{"compound": "amorphous InGaZnO4", "system": "In atom (bonded to 5 O; 2.63 Å from the defect) at an O vacancy holding two H (charge 0; as one H on metal and a hydroxyl; the missing O was bonded to 3 In; nearest metals In at 2.0 Å, In at 2.1 Å, In at 2.3 Å, Zn at 3.0 Å and Zn at 3.2 Å)", "method": "DFT (r2SCAN)", "remark": "such values missed their lab check, which had only other elements; a learned potential made the glass; it may ionize in a larger cell; includes a lasting rearrangement of the glass; the sign means little, as η is near 1", "¹¹⁵In nuclear quadrupole coupling constant (C_Q) [MHz]": -221, "η (EFG)": 1}